## β-Si3N4(0001) with 6.0 NH2 and 6.0 NH per nm², C atom (in C5H5Ni; bonded to H, 2 C and Ni; one of 2 alike) of the adsorbed product of the step N-H* + NiCp2 → N-Ni(C5H5)* + CpH, coverage 0.67 per nm²
r2SCAN ΔSCF on r2SCAN+rVV10 geometries results
remark: its lab check passed, but had no case like this; the product may have lower forms
core-level C 1s binding energy (from the vacuum level of the adsorbate-free surface, calibrated to one measured line): 287.43 eV

## bare Si(111), with adatoms and rest atoms (2×2), C atom (bonded to 2 O and C, and to Si of the surface) of intact adsorbed acetic acid, coverage 0.65 per nm²
PBEsol ΔSCF on r2SCAN+rVV10 geometries results
remark: the real surface's full reconstruction is left out; at best metastable, as a reacted form is lower; a bond of the surface opens
core-level C 1s binding energy (from the vacuum level of the adsorbate-free surface, calibrated to one measured line): 291.97 eV

## fluorinated monoclinic HfO2(-111), with 18.3 F per nm², C atom (bonded to 3 H, and to Hf of the surface) of intact adsorbed AlMe3, coverage 0.76 per nm²
PBEsol ΔSCF on r2SCAN+rVV10 geometries results
remark: its lab check passed, but had no case like this; the surface is metastable, as it has a lower form; partly dissociated, with a bond stretched by over 18%; at best metastable, as a reacted form is lower; a bond of the surface opens
core-level C 1s binding energy (from the vacuum level of the adsorbate-free surface, calibrated to one measured line): 290.11 eV

## (0001)-oriented α-Al<sub>2</sub>O<sub>3</sub> with its surface hydroxylated to 15.3 bridging OH per nm², C atom (bonded to 3 H and C; one of 6 alike) of intact adsorbed Al(iBu)3, 0.73 nm⁻² coverage
PBEsol ΔSCF on r2SCAN+rVV10 geometries results
remark: its lab check passed, but had no case like this
core-level C 1s binding energy (from the vacuum level of the adsorbate-free surface, calibrated to one measured line): 288.66 eV